First-principles data

- Li4Ba3Sb4 (space group Immm), r2SCAN structure, axes a < b < c: r²SCAN with spin–orbit coupling + Boltzmann transport with a constant mean free path (remark: the same calculation in r2SCAN missed its lab check; without dispersion, so weakly bound layers or chains may lie too far apart; its Fermi surface is small, so slight doping could change this greatly; it has a gap, or nearly one, in some functional, so may be no metal; so anisotropic that a polycrystal's value can lie far from the mean) apparent carrier density from the size of the mean Hall coefficient at 295 K 0.0155 ×10²² cm⁻³, Hall mobility at 295 K per nm of mean free path 12.9 cm²/(V s)
- the gas-phase dissociation WOF4(AsH3)⁻ → WF4(AsH3) + O⁻: ωB97M-V//ωB97X-D3(BJ) (remark: not checked against measurements) dissociation energy at 0 K 7.75 eV
- aqueous cleavage of the Si-Si bond of Si(OH)3-SiH2BH3⁻ (a cluster model of boron-doped silicon) by F⁻, explicit solvation by 3 further H2O, 1 mol dm⁻³ etchant, by an associative mechanism: r²SCAN-D4/SMD//B3LYP-D4 (remark: this method missed its lab check; the change with temperature is unreliable; continuum solvation is poor at so high a charge) log10 of the Eyring rate per bond in s⁻¹ (80 °C, 1 mol/L of etchant) -4.5
- bare molybdenum(110), reaction C2H5S* + H2 → C2H6S + H* at a full inhibitor layer of diethyl sulfide (bound by Et2S → C2H5S* + C2H5*; 2.6 per nm²), slab cell with a surface area of 1.54 nm²: rev-vdW-DF2//r²SCAN+rVV10 (remark: r2SCAN+rVV10 missed its lab check on layers' densities and losses; the reference surface relaxed to a lower form; the saddle may be that of another motion) activation barrier (from the adsorbed state) 0.58 eV, transition-state energy (relative to the separated reactants) 0.51 eV, largest barrier from a minimum on the path itself 1.63 eV
- Si0.5Ge0.5(100)-(2×1), with one H on each dimer atom, C atom (in C2H5O2; bonded to H, 2 O and C) of reacted acetic acid (turned into C2H5O2 (with H from the slab, on Si)), coverage 0.82 per nm²: r²SCAN ΔSCF on r²SCAN+rVV10 geometries (remark: one random arrangement of the alloy; other products may be lower) core-level C 1s binding energy (from the vacuum level of the adsorbate-free surface, calibrated to one measured line) 292.58 eV
- Ru(0001) surface with a 1/4 ML p(2×2) oxygen adlayer in hcp hollow sites, O atom (in O2; bonded to O, and to 2 Ru of the surface) of reacted O3 (split into O (on Ru) and O2 (on Ru)), 0.99 nm⁻² coverage: r²SCAN on r²SCAN+rVV10 geometries (remark: other products may be lower) Bader charge of O (ground state) -0.42 e, Bader charge of O (with the core hole, counting its charge) -0.35 e, adsorbate's gain of Bader electrons with the core hole (which overstates the charge transfer) 0.85
- ZnInGaO4 (space group R3m), S dopant on an O site (S_O), site 3a, local environment Ga: 1, Zn: 3, mean bond length at the site 1.98 Å: DFT-HSE06 (remark: an unsure finite-size correction; the host's gap may be too narrow) transition level above valence band (+6/0) 1.11 eV, transition level below conduction band (+6/0) 1.93 eV
- Rh on Ta's site in amorphous Ta50Si20N30, mean over sites: DFT-r2SCAN (remark: not checked against measurements; a learned potential made the glass; sites were chosen for an easy hop of the host's atom) binding energy to a neighbouring Ta vacancy (positive if they attract) 0.06 eV, barrier to hop into a neighbouring Ta vacancy 0.99 eV, activation energy of the vacancy hop relative to Ta's own (barrier difference less binding) -0.83 eV
- TiN(111) terminated by a full O overlayer where the next N plane would sit, with one H per three O, bis(cyclopentadienyl)dihydridomolybdenum adsorbed, slab cell with a surface area of 0.93 nm²: optB88-vdW//r²SCAN+rVV10 (remark: not checked against measurements) molecular adsorption energy (negative if bound) -1.17 eV
- gaseous SiH3(nBu)⁺, doublet, cation of: butylsilane: ωB97X-D3(BJ) highest Hirshfeld spin population on one lone H on the central Si 0.04, Hirshfeld spin population on the butyl ligand 0.74
- AlN (space group F-43m), P on N's site at the intrinsic stacking fault on (111), charge 0: HSE06 on r²SCAN geometries (VASP) (remark: not checked against measurements) segregation energy (on the site nearest the fault plane, negative if bound) 0.240 eV, segregation energy (on the lowest site near the fault, negative if bound) -0.045 eV
- amorphous SiO2 surface bearing 4.1 OH groups per nm², acetone adsorbed, lateral cell area 1.45 nm², under 10 Pa of gas: transition-state theory on optB88-vdW//r²SCAN+rVV10 (remark: not checked against measurements; one patch of a glass that a learned potential made; the slab has a lower form) log10 of the equilibrium fractional coverage by the intact molecule, ignoring reactions (250 °C) -1.6
- (0001) face of beta-Si3N4 bearing 6.0 NH2 and 6.0 NH species per square nanometre, surface N atom (bonded to 2 H and Si, and to B of the adsorbate; donating an H bond to N; level with the adsorbate-free surface's top heavy atom) beside intact adsorbed BMe3, 0.67 nm⁻² coverage: r²SCAN ΔSCF on r²SCAN+rVV10 geometries (remark: its lab check passed, but had no case like this) core-level N 1s binding energy (from the vacuum level of the adsorbate-free surface, calibrated to one measured line) 402.78 eV, core-level N 1s binding-energy shift (relative to the substrate's own line) 2.36 eV, initial-state part of the N 1s shift (relative to the substrate's own line) 1.64 eV, final-state (screening) part of the N 1s shift (relative to the substrate's own line) 0.72 eV
- GaN(10-10), with one NH2 on each top Ga and one H on each top N, band of the Ga-N stretch of NH2 bonded to Ga (mixed with the antisymmetric Ga-N stretch of NH bonded to three Ga; skeletal bend at NH bonded to three Ga; 6 modes per cell), 1.0 nm² cell: DFT-PBEsol (remark: not checked against measurements; rough, from few k-points) infrared intensity (per cell, summed over both in-plane directions) 960 km/mol
- C (space group Fd-3m), divacancy (V2) (V_C–V_C), charge +1, spin 1/2, about Cs symmetry, nucleus: C with 3 C at 1.49 to 1.51 Å, 3.1 Å from the atom with the most spin: r²SCAN on HSE06 geometries (remark: may be spin-contaminated; in a test radical the isotropic part was over 25% off the all-electron value) isotropic ¹³C hyperfine coupling a -111 MHz, axial ¹³C hyperfine coupling b (A∥ = a + 2b) -32.8 MHz
- CoSi2 (space group Fm-3m), interstitial In atom (In_i): LAK + defect scattering theory (remark: not checked against measurements; may not be converged with the cell's size) residual resistivity in the dilute limit 9.03 μΩ cm per at.%
- 4H-SiC, P–vacancy defect pair (P_Si–V_Si), 4H polytype, charge -2, spin 1/2, on the hexagonal site of Si and the quasi-cubic site of Si, about C1 symmetry, nucleus: Si with 4 C at 1.83 to 1.90 Å, 1.83 Å from the atom with the most spin: DD-PBE0 on HSE06 geometries net spin on the atom (in its Voronoi cell) 0.007 electrons
- amorphous Ga2O3, O atom (bonded to 3 Ga at 1.85 to 1.98 Å) (the higher in coupling of 2 such), defect-free, quenched sample 4: LAK on r²SCAN geometries (remark: such values missed their lab check; a learned potential made the glass) quadrupole coupling C_Q of ¹⁷O 6.41 MHz
- F on O's site in amorphous In-Ga-Zn oxide (In:Ga:Zn = 3:1:2), at an O site originally bonded to Ga at 1.85 Å, Zn at 2.02 Å, Zn at 2.05 Å, In at 2.11 Å, Fermi level at the conduction band minimum, against ½F2 and ½O2: HSE06 (relaxed in HSE06) (remark: a learned potential made the glass; not checked against measurements; one site in one model) formation energy (charge +1) -0.80 eV
- ZrO2 (polar orthorhombic Pca2₁) doped with Ba on 3.12% of the cation sublattice and charge-balanced by vacancies on 1.56% of O sites, zero stress, single Zr31BaO63 SQS cell, homogeneous polarization switching with polar and spacer layers interchanged: HSE06 on r²SCAN+rVV10 geometries (remark: not checked against measurements) switching barrier 47.5 meV per formula unit
- sapphire (Al2O3), O–O defect pair (O_i–O_i), charge +1, spin 1/2, about C1 symmetry, nucleus: Al with 6 O at 1.77 to 1.98 Å, 1.77 Å from the atom with the most spin: r²SCAN on HSE06 geometries (remark: the isotropic part lacks core polarization) isotropic ²⁷Al hyperfine coupling a -19.7 MHz, axial ²⁷Al hyperfine coupling b (A∥ = a + 2b) 1.06 MHz
- surface-hydroxylated m-HfO2(-111) (2.3 OH_t and 2.3 OH_br per nm²), C atom (in C11H13Hf; bonded to H, 2 C and Hf; one of 10 alike) of the adsorbed product of the step O-H* + HfCp2Me2 → O-Hf(C5H5)2Me* + CH4, 0.76 nm⁻² coverage: r²SCAN ΔSCF on r²SCAN+rVV10 geometries (remark: its lab check passed, but had no case like this; the product may have lower forms) core-level C 1s binding energy (from the vacuum level of the adsorbate-free surface, calibrated to one measured line) 289.64 eV
- Σ = 19 (116)[1-10] symmetrical tilt GB in fcc Al: DFT-PBEsol (remark: not checked against measurements; a lower structure may exist; the cut leaves faces that lie above the crystal's plain ones) work of separation 1.87 J/m²
- bare cobalt(0001), bis(ethylcyclopentadienyl)ruthenium adsorbed on a full inhibitor layer of acetic acid (bound by AcOH → C2H3O2* + ½ H2; 6.8 per nm²), less one molecule per cell,, slab cell with a surface area of 1.47 nm²: optB88-vdW//r²SCAN+rVV10 (remark: not checked against measurements) molecular adsorption energy (negative if bound) -1.10 eV
- a-HfF4, reaction HfCl* + F* + SiCl4(g) → HfCl2* + SiFCl3(g) at a top Hf atom (originally bonded to 6 F), A = 1.39 nm² per surface cell: rev-vdW-DF2//r²SCAN+rVV10 (remark: not checked against measurements; one site of one small amorphous model) reaction energy of the ligand's uptake -0.22 eV
- c-Si, interstitial Mn atom (Mn_i), most stable configuration of each charge state: DFT-r2SCAN relaxation volume (charge 0) 2.1 Å³, slope of the formation energy with tensile biaxial strain in the (001) plane (charge 0) -16 meV/%, slope of the formation energy with tensile strain under uniaxial stress along [110] (charge 0, minimum over orientations) -14 meV/%, slope of the formation energy with tensile strain under uniaxial stress along [110] (charge 0, maximum over orientations) 0 meV/%
- diffusion of subsurface H toward the Cu(111) surface, the most weakly bound atom of an adsorbed layer of 15.8 H atoms/nm² (8 per cell), with the others left on the surface, from its most stable site up to 2.15 Å deep to that on the surface, no tunneling: BEEF-vdW + harmonic transition-state theory on rescaled rev-vdW-DF2 geometries and vibrations (remark: not checked against measurements; metastable, as a structure with another adatom moved lies lower) log10 of the rate constant in s⁻¹ (200 °C) 11.4, log10 of the rate constant in s⁻¹ (300 °C) 11.7, log10 of the rate constant in s⁻¹ (400 °C) 11.9
- a free-standing (100) film of 4 cation layers cut from rutile (P42/mnm) GeO2, bare: r²SCAN+rVV10 (remark: not checked against measurements) mean bond length of O bound to 2 cations (at the surface) 1.81 Å, mean Bader charge of O bound to 2 cations (at the surface) -1.17 e, mean bond length of O bound to 3 cations (at the surface) 1.93 Å, mean Bader charge of O bound to 3 cations (at the surface) -1.27 e
- ZrO2 (polar orthorhombic Pca2₁) doped with Ca on 3.12% of the cation sublattice and charge-balanced by vacancies on 1.56% of O sites, film constrained in plane to the (111) net of the polar phase, biaxially strained by +2%, own lowest-energy orientation, alloy modeled by one Zr31CaO63 SQS: r²SCAN+rVV10 (remark: not checked against measurements) theoretical band gap (counting any defect levels) 3.90 eV
- a single Rh adatom at an A step (with a square microfacet), with Al in every second site of its edge, of Rh(111): transition-state theory on RPBE with PBEsol's prefactor (remark: the same calculation in r2SCAN+rVV10 missed its lab check on barriers; the added element's arrangement is assumed) rate per path of descending the step by a hop (25 °C) 4.3 s⁻¹, rate per path of descending the step by a hop (100 °C) 950 s⁻¹, rate per path of descending the step by a hop (250 °C) 450000 s⁻¹, rate per path of descending the step by a hop (400 °C) 1.4e+07 s⁻¹
- amorphous WO3 with 4.1 OH per nm² (a model of tungsten's native oxide), reaction O-H* + MoO2Cl2 → O-MoO2Cl* + HCl at a full inhibitor layer of ethanol (bound by EtOH + OH* → C2H5O* + H2O; 3.4 per nm²), 1.46 nm² cell: r²SCAN+rVV10 (remark: not checked against measurements; one patch of a glass that a learned potential made) transition-state energy (relative to the separated reactants) 0.33 eV, activation barrier (from the adsorbed state) 1.09 eV, shift of the transition-state energy by the inhibitor (inhibited less uninhibited surface, each at its best site) 0.62 eV, reaction energy (from the separated reactants to the adsorbed products) -0.03 eV, reaction energy (from the separated reactants to the separated products) 0.31 eV
- Cu-for-B substitution in a suspended h-BN monolayer: r²SCAN+rVV10 (remark: depends on the cell's size; not checked against measurements) formation energy when neutral (from fcc Cu and α-B) 7.58 eV